Simulation summary

crystal, system, functional, remark, mean length of the stretching bonds [Å], Cartesian force constant between the bond's two atoms (along the bond) [eV/Å²]
α-cristobalite SiO2(101) with 4.9 single silanols per nm², "band of the symmetric Si-O stretch of O bonded to two Si (mixed with the motion of the slab's own bonds; one mode per cell) at the reacting site after the step O-H* + SiPh(OMe)3 → O-SiPh(OMe)2* + MeOH, 1.6 nm² cell", r2SCAN+rVV10, the product may have lower forms, 1.613, 26.7